First-principles data

compound, space group, system, method, remark, result
rhombohedral WK3O3F3, "R3, #146", -, DFT-HSE06, -, lattice constant a 6.250 Å; c lattice constant 15.56 Å
orthorhombic Ir6LaSr2Si6, "Fmmm, #69", -, BLYP, doubtful: it includes the strain energy of another functional's geometry, "energy of mixing ΔE_mix (reference states: SrIr2Si2 and LaIr2Si2, both in space group I4/mmm) 0.736 meV per atom"
cubic AlIrMnNb, "F-43m, #216", "(110) face, thickness t = 6.4 Å", DFT-r2SCAN, -, DOS within ~0.2 eV of E_F 0.621 states/eV per atom; electron spin polarization in an energy window around E_F 24.71 %; largest atomic spin magnetic moment 4.264 μ_B
orthorhombic Zn5Rh6B, "Immm, #71", "(001) face, thickness t = 12.2 Å", DFT-HSE06, -, theoretical band gap 0.00 eV
tetragonal PdRhBaSb2, "P4/nmm, #129", "(100) face, thickness t = 9.4 Å", DFT-PBEsol, -, theoretical band gap 0.00 eV
tetragonal Au5Pd4, "I4/mmm, #139", "(100) face, thickness t = 17.0 Å", DFT-HSE06, -, DOS within ~0.2 eV of E_F 0.282 states/eV per atom
hexagonal Ru5Si3, "P63/mcm, #193", -, DFT-PBEsol, -, DOS within ~0.4 eV of E_F 0.705 states/eV per atom
sinoite (disilicon dinitride oxide), -, "Cu_Si center, 1 in every 16 substituted", HISS, doubtful: the cell isn't fully relaxed, theoretical widest DOS gap near the Fermi level E_F 4.364 eV; theoretical gap between the highest occupied and lowest unoccupied levels 2.409 eV; total spin magnetic moment of the cell 3 μ_B; largest atomic spin magnetic moment 0.995 μ_B
tetragonal Ge11Si, "P-4m2, #115", "V_Si^× center, 48-atom host supercell, Ge-rich regime", DFT-HSE06, doubtful: it includes the strain energy of another functional's geometry, defect formation energy 3.02 eV
tetragonal YSi3, "I4/mmm, #139", "vanadium substituting for Y (site 2 of 2), 1 in every 8 substituted", DFT-HSE06, -, DOS within ~0.4 eV of E_F 0.306 states/eV per atom; electron spin polarization in an energy window around E_F 6.24 %; largest atomic spin magnetic moment 2.674 μ_B
monoclinic Sn2Pd4Ca3, "C2/m, #12", -, GAM, doubtful, DOS within ~0.4 eV of E_F 0.497 states/eV per atom
rhombohedral GaAg2AuLa4, "R-3m, #166", "(10-10) face, thickness t = 6.1 Å", DFT-HSE06, doubtful: it includes the strain energy of another functional's geometry, surface energy 0.86 J m-2
monoclinic CoSrTeO5, "C2/c, #15", -, DFT-r2SCAN, -, largest atomic spin magnetic moment 2.514 μ_B
monoclinic Pb3SSe2, "P21/m, #11", "(010) face, thickness t = 8.5 Å", HSEsol, -, VBM depth below vacuum 5.06 eV
monoclinic Sn2Be2P3As, "C2, #5", "In_Sn center, 1 in every 8 substituted", DFT-r2SCAN, -, lattice constant a 12.27 Å; cell length b 5.449 Å; c lattice constant 5.445 Å; avg. dopant–NN distance (4 neighbors) 2.558 Å; per-atom volume change ΔV/V_0 -0.160 %
kotulskite (palladium monotelluride), "P63/mmc, #194", "Se_Pd center, 1 in every 16 substituted", r²SCAN+D3(BJ)-ATM, -, DOS within ~0.4 eV of E_F 0.514 states/eV per atom
monoclinic Ag2NiCo5, "Cm, #8", "V_Ag^× center (next to 2 Ag and 11 Co), supercell of 24 atoms", DFT-HSE06, -, DOS within ~0.4 eV of E_F 0.284 states/eV per atom; electron spin polarization in an energy window around E_F -24.18 %; total spin magnetic moment of the cell 32.26 μ_B; largest atomic spin magnetic moment 2.156 μ_B
tetragonal AgPd3La2Ge4, "P-4m2, #115", "Ge_Pd^× center (5-fold site), supercell of 30 atoms", mTASK, -, DOS within ~0.4 eV of E_F 0.364 states/eV per atom
tetragonal Co3ZrHf2, "P4/mmm, #123", "(110) face, thickness t = 4.4 Å", DFT-HSE06, doubtful, workfunction 4.02 eV
monoclinic Cu8Au7V, "C2/m, #12", far configuration, DFT-HSE06, -, DOS within ~0.4 eV of E_F 0.250 states/eV per atom; electron spin polarization in an energy window around E_F -4.89 %; total spin magnetic moment of the cell 5.374 μ_B; largest atomic spin magnetic moment 2.450 μ_B
rhombohedral InPd3Ba2, "R-3m, #166", "N_i^× center, vs. pure elements, 24 atoms/cell", DFT-HSE06, doubtful: it includes the strain energy of another functional's geometry, defect formation energy 0.96 eV
trigonal Sn4AgAuPd2, "P-3m1, #164", "C_i^× center, vs. pure elements, 32 atoms/cell", DFT-r2SCAN, doubtful, defect formation energy 3.78 eV
rhombohedral Al4RhYGe2, "R-3m, #166", -, DFT-HSE06, doubtful: it includes the strain energy of another functional's geometry, heat of formation -0.71 eV per atom
ThIn2PbTe4, P2/m, "Br substituting for Te (next to 3 In, 2 Pb and 1 Th), 1 in 16", DFT-r2SCAN, -, lattice constant a 7.987 Å; cell length b 4.528 Å; c lattice constant 8.408 Å; avg. dopant–NN distance (6 neighbors) 3.475 Å; per-atom volume change ΔV/V_0 -0.156 %
tetragonal perovskite potassium manganese fluoride, "I4/mcm, #140", "Cu_Mn center, 1 in every 8 substituted", DFT-HSE06, -, theoretical widest DOS gap near the Fermi level E_F 2.504 eV; theoretical gap between the highest occupied and lowest unoccupied levels 1.918 eV; total spin magnetic moment of the cell 4 μ_B; largest atomic spin magnetic moment 4.617 μ_B
triclinic K3H2GeNO3, "P-1, #2", "Ga_Ge center, 1 in every 4 substituted", DFT-HSE06, -, lattice constant a 6.353 Å; cell length b 6.791 Å; c lattice constant 7.252 Å; avg. dopant–NN distance (4 neighbors) 1.867 Å; per-atom volume change ΔV/V_0 0.609 %
C54 titanium disilicide, "Fddd, #70", "Ag_Ti center, 1 in every 12 substituted", DFT-PBEsol, -, substitution energy 3.51 eV
tetragonal Pt9MnLa2, "P4/mmm, #123", "Mn_Pt^× center (site 1 of 4), vs. pure elements, 24 atoms/cell", DFT-PBEsol, -, defect formation energy -0.21 eV
211 MAX phase vanadium aluminum carbide, -, -, rMS-RPBEl, -, DOS within ~0.4 eV of E_F 0.543 states/eV per atom
orthorhombic AuAgPdCr, "Pmmm, #47", -, DFT-HSE06, -, "DOS within ~0.4 eV of E_F 0.298 states/eV per atom; electron spin polarization in an energy window around E_F 43.93 %; G_Hill 42.34 GPa; Hill-averaged Young's modulus 113.5 GPa; largest atomic spin magnetic moment 4.096 μ_B; energy of mixing ΔE_mix (reference states: CrPdAu2 and CrPdAg2, both in space group P4/mmm) -16.05 meV per atom"
orthorhombic ordered YGa0.75Al0.25, "Pmm2, #25", "V_Y^× center (next to 2 Al and 5 Ga), supercell of 32 atoms", DFT-r2SCAN, "doubtful: the average over energy may be far from the value at the Fermi level itself, and can even change the other way", DOS within ~0.4 eV of E_F 0.720 states/eV per atom
orthorhombic V2TiSi6, "C222, #21", "(001) face, thickness t = 6.4 Å", DFT-HSE06, -, magnetization M 0.35 μ_B/atom